Calculated properties

- Sc2InYN4 (space group P2/m): PBEsol (remark: doubtful) static dielectric constant 53.1
- GaAl2BN4 (space group I-4): PBEsol static dielectric constant 9.6
- BaPbMgO2Br2 (space group Cm): PBEsol static dielectric constant 13.0
- Na5AuO2Te (space group P4/mmm): PBEsol static dielectric constant 7.8
- KCa2TaO5 (space group Immm): PBEsol static dielectric constant 24.8
- ordered Sr0.5Ca0.5AlSiO4F (space group C2), under biaxial strain of -2.25% in the (010) plane: PBEsol static dielectric constant 9.5
- Ba2MgS2Br2 (space group I4/mmm), -2% biaxial strain in the (100) plane: PBEsol static dielectric constant 13.2
- AgCuAl2O4 (space group P-6m2), -3.6% biaxial strain in the (0001) plane: PBEsol static dielectric constant 10.6
- BeZnCd2SeTe3 (space group Amm2): PBEsol (remark: doubtful) static dielectric constant 11.2
- LiVSe3 (space group Cm): r2SCAN (remark: doubtful) static dielectric constant 9.9
- CsLiZnSe2 (space group I-4m2): r2SCAN static dielectric constant 9.4
- Ba2ScAuO6 (space group Fm-3m): PBEsol static dielectric constant 24.0
- LaLuCu2O2Te2 (space group P4mm): r2SCAN+D3(BJ)-ATM static dielectric constant 19.8
- RbAuF6 (space group R-3): PBEsol static dielectric constant 5.6
- Li2GeSe2Te (space group Imm2), +3% biaxial strain in the (001) plane, other dimensions held: PBEsol (remark: doubtful) static dielectric constant 9.6
- Li2NaInCl6 (space group R3), constrained to the Li2AgInCl6 lattice: r2SCAN static dielectric constant 8.3
- SnHfF6 (space group Fm-3m): PBEsol static dielectric constant 11.0
- β-Ge3N4 (space group P63/m), -3% biaxial strain in the (10-10) plane, other dimensions held: r2SCAN static dielectric constant 9.5; vs measured: Ge3N4 (phase not stated): static permittivity 6.5 (film)
- Cs3AgAuI (space group I4/mmm): PBEsol (remark: doubtful) static dielectric constant 9.5
- CsO2Cl (space group Cmcm): PBEsol static dielectric constant 6.9
- RbLiCdSeS (space group C2221): r2SCAN static dielectric constant 10.1
- MgCd2S3 (space group P3m1), -1% biaxial strain in the (0001) plane: r2SCAN static dielectric constant 7.9
- ScAsO3 (space group R3m): LDA static dielectric constant 9.6
- Cu3VSSe3 (space group R3m): PBEsol static dielectric constant 9.0
- GaNbO4 (space group I-4), on the lattice of GaVO4: r2SCAN static dielectric constant 4.9
- BeSe2 (space group Pa-3): N12 (remark: doubtful) static dielectric constant 23.3
- CsRbAuAs (space group Ama2): PBEsol (remark: doubtful) static dielectric constant 13.5
- LuCoH6 (space group R-3m): r2SCAN static dielectric constant 40.1
- Mg5ZnTeS2Se3 (space group P1): r2SCAN static dielectric constant 7.3
- BaMgZrSe4 (space group P4/nbm), under biaxial strain of +0.8% in the (001) plane: r2SCAN static dielectric constant 7.9
- Ag2CuTaTe4 (space group P-42m), at 6 GPa: r2SCAN static dielectric constant 9.6
- Mg2GaBiO6 (space group R3), -4.5% biaxial strain in the (10-10) plane: PBEsol static dielectric constant 13.2